First-principles data

4H-SiC, O interstitial, 4H polytype, charge -1, spin 1/2, about Cs symmetry, nucleus: C with 4 Si at 1.86 to 1.87 Å, 1.86 Å from the atom with the most spin, mean of 2 alike
functional: DD-PBE0 on HSE06 geometries
remark: this charge is never the stable one; probably depends on the cell's size
isotropic ¹³C hyperfine coupling a: 31.3 MHz
axial ¹³C hyperfine coupling b (A∥ = a + 2b): 0.81 MHz
net spin on the atom (in its Voronoi cell): 0.027 electrons